AlCpCl adsorbed on Al-terminated Ni2Al3(10-11) was studied in optB88-vdW//rev-vdW-DF2 (remark: the same calculation in rev-vdW-DF2 missed its lab check), where its ΔE_f [Al(s), CH4(g), HCl(g), H2(g) reference] equals 2.89 eV.
Within r2SCAN+rVV10, S on O's site near the interface of amorphous HfO2 on monolayer MoS2 (1.2 Å into the amorphous HfO2 from interface 1, at a site bonded to 3 Hf, Fermi level at the VBM of monolayer MoS2, against orthorhombic S8 and O2 molecules) (remark: one site in one model; not checked against measurements) is found to have a ΔH_f (q = 0) of 2.77 eV.
Within DFT-r2SCAN, a vacant O site near the interface of orthorhombic-phase Hf0.5Zr0.5O2(100) on amorphous Al2O3 (1.3 Å into the amorphous Al2O3 from interface 1, at a site bonded to 3 Al, Fermi level at the VBM of orthorhombic Hf0.5Zr0.5O2, against O2 molecules) (remark: one site in one model; not checked against measurements) is found to have a ΔH_f (q = +1) of 4.11 eV and a ΔH_f (q = 0) of 6.76 eV.
H_i near the a-La2O3/a-SiO2 interface (z = 3.5 Å into a-SiO2 (z = 0 at interface 2), nearest bonded atoms 1 O at q = +1 and 1 Si at q = -1, ε_F = ε_VBM of a-La2O3, μ set by molecular H2) was studied in HISS (remark: one site in one model; not checked against measurements), where its ΔH_f (q = 0) equals 2.31 eV.